First-principles data

crystal; symmetry; system; method; result
ordered Cd0.25Hg0.75Se0.5Te0.5; Cmm2; -; PBE; formation energy -0.26 eV per atom
Nb8CN5; C222; -; PET-OMAD-S (machine-learned potential); bulk modulus 265 GPa
InSbSeTe2; R3m; neutral antisite tellurium on the indium sublattice, 35-atom cell; PBE+D3(BJ); "mean outward shift of the defect site's first shell of neighbours 0.076 Å; largest shift of a host atom 0.101 Å"
sodium hexafluorobismuthate (NaBiF6); Fm-3m; (0 0 1) surface plane, 8.6 Å film; SevenNet-0 (machine-learned potential); surface energy 0.02 J/m²
In3Ga4P5As2; Cm; Sn substituting for In (site 3 of 3), 11.1% Sn; PBE; "lattice constant a 17.84 Å; lattice constant b 4.092 Å; lattice constant c 9.981 Å; mean distance from the doped site to its 4 nearest neighbours 2.612 Å; change in volume per atom 0.848 %"
α-trisilicon tetranitride; -; oxygen substituting for nitrogen (site 4 of 4), 1 in 16; PBEsol; "lattice constant a 7.823 Å; lattice constant c 5.652 Å; mean distance from the doped site to its 3 nearest neighbours 1.810 Å; change in volume per atom 0.761 %"
TiSTe; -; neutral vacant titanium site in a sheet, under +3% of biaxial strain in its plane, 36-atom cell; PBEsol; "height between the outermost atoms 3.044 Å; mean outward shift of the defect site's first shell of neighbours 0.069 Å; largest shift of a host atom 0.178 Å"
TiTaSiGe; Pmmn; (1 0 0) surface plane, 7.2 Å film; PBE; "mean distance to the nearest neighbour 2.556 Å; distance between the film's outermost nuclei 5.905 Å; shortest distance between two atoms 2.439 Å"